Simulation summary

4H-CSi [P6₃mc, hexagonal], H–P complex (Hᵢ–P_C), 4H polytype, charge +1, spin 1/2, on the hexagonal site of C, about Cs symmetry, nucleus: Si with 3 C at 1.85 to 1.86 Å and 1 P at 2.18 Å, 3.88 Å from the atom with the most spin by r2SCAN on HSE06 geometries (remark: this charge is never the stable one; the isotropic part lacks core polarization) -> Fermi-contact hyperfine coupling a for silicon-29 -82.2 MHz, anisotropic ²⁹Si hyperfine constant b (A∥ = a + 2b) -16.9 MHz
CH₃C(C)CH on the Al-terminated (110) surface of Al₃Ti by rev-vdW-DF2 -> shortest C-Al distance (adsorbate C, surface Al) 1.97 angstrom, shortest C-Ti distance (adsorbate C, surface Ti) 2.21 angstrom, longest carbon-carbon bond length in the adsorbate 1.51 angstrom, maximum C-H bond length within the adsorbate 1.11 angstrom
RhCl₃(ads) → RhCl₂(ads) + Cl(ads) on RhAl(110) with mixed Al/Rh termination by rev-vdW-DF2 (remark: this method missed its lab check; it probably has a faster way to split) -> activation barrier relative to the adsorbed reactant 0.08 eV, apparent activation energy relative to the gas-phase reactant -4.56 eV
the aqueous cleavage of the Si-Si bond of Si(SiH3)2(OH)-SiH3 (a cluster model of silicon) by acid hydrolysis with H3O⁺, 3 further explicit waters, etchant at 1 mol/L, direct path with no adduct by ωB97M-V/SMD//B3LYP-D4 (remark: this method missed its lab check; the change with temperature is unreliable; probably too high, as the hydronium must stay beside the bond) -> Gibbs energy of activation at 80 °C taken as the largest increase from the reactants or any preceding minimum 172.7 kJ mol⁻¹, log10 of the per-bond transition state theory rate in s⁻¹ at 80 °C in 1 M etchant -12.7, Gibbs energy of activation at 160 °C taken as the largest increase from the reactants or any preceding minimum 190.4 kJ mol⁻¹, log10 of the per-bond transition state theory rate in s⁻¹ at 160 °C in 1 M etchant -10.0
a-SiN:H ([H] = 20 at.%, cell composition Si₄₄N₆₂H₂₆), reaction Si-H + HBr → Si-Br + H2 of one molecule with one Si-H bond, single representative site, d(Si–H) = 1.47 Å, attacked Si coordination: 1 H + 3 N, leaving H coordination: 1 Si by transition-state theory on r2SCAN+rVV10 (remark: not checked against measurements; the glass is a bond-switching model; may be several orders of magnitude too high; the highest of 2 saddles; rough, as the saddle's unstable mode wasn't resolved; no tunnelling or back reaction) -> log10(k/s⁻¹) at 25 °C, with the molecule already next to the bond -1.0, log₁₀ k_eff (effective rate per bond in s⁻¹, equilibrium with 1 bar gas, 25 °C) -18.4
Co(CH₂CCH₂)(CO)₃* fragmentation step giving Co(CO)₃* + CH₂CCH₂* on an Co(0001) slab by RPBE//rev-vdW-DF2 -> activation barrier relative to the adsorbed reactant 0.39 eV
free-standing 2H-WSe₂ ML with Re at one W site and an H atom adsorbed beside it by r2SCAN+rVV10 (remark: the same atoms are lower as another defect; not checked against measurements) -> pair binding energy for neutral defects (positive = bound) 0.96 eV
Rb–Pb pair (neutral atoms, isolated), pair energy minus the sum of the isolated-atom energies, lowest state found by scalar-relativistic ωB97M-V (remark: not checked against measurements; lacks spin-orbit coupling, which matters here) -> interaction potential at an internuclear distance of 1.1 Å 183.8 eV, interaction potential at an internuclear distance of 1.2 Å 123.9 eV, interaction potential at an internuclear distance of 1.3 Å 85.04 eV, interaction potential at an internuclear distance of 1.4 Å 59.13 eV, interaction potential at an internuclear distance of 1.5 Å 41.45 eV, interaction potential at an internuclear distance of 1.6 Å 29.22 eV
V_O in a-In-Zn-O (In:Zn = 1:5), per-site values, averaged by HSE06 (relaxed in HSE06) + transition-state theory with r2SCAN prefactors (remark: a learned potential made the glass; not checked against measurements) -> log10 vacancy hopping rate [s⁻¹], lowest-E_a jump, charge +2, 100 °C 4.2, log10 vacancy hopping rate [s⁻¹], lowest-E_a jump, charge +2, 250 °C 6.7, log10 vacancy hopping rate [s⁻¹], lowest-E_a jump, charge +2, 400 °C 8.1
gas-phase reaction WO₂Cl₂ + HCOOH → WO₂(HCOO)Cl + HCl by r2SCAN-D4//ωB97X-D3(BJ) (remark: the same calculation in ωB97M-V missed its lab check on transition metals' reaction enthalpies) -> enthalpy change of the reaction at 298 K 16.4 kJ mol⁻¹
gas-phase reaction Zn(C2H5)I → Zn(C2H5) + I by a collision-limit estimate on ωB97M(2)//PBE0-D3(BJ) with Lindemann falloff (remark: not checked against measurements) -> log10 of an upper bound on the rate constant in s⁻¹ at 300 °C, in 100 Pa of N₂ -14.1
F-terminated Si₀.₅Ge₀.₅(100)-(2×1) surface with one F per dimer atom, etch step (*Ge)2(*SiF)GeF → the surface without it + GeF2(g) (GeF2 leaving, with its neighbour's F), 1.22 nm² surface cell by transition-state theory on rev-vdW-DF2//r2SCAN+rVV10 (remark: r2SCAN+rVV10 missed its lab check on barriers; for the first to leave a perfect terrace; its electronic state is in doubt; one random arrangement of the alloy; the products lie above the transition state) -> log10 of the barrier-crossing rate constant in s⁻¹ at 25 °C -43.7, log10 of the barrier-crossing rate constant in s⁻¹ at 250 °C -18.6, log10 of the barrier-crossing rate constant in s⁻¹ at 600 °C -5.3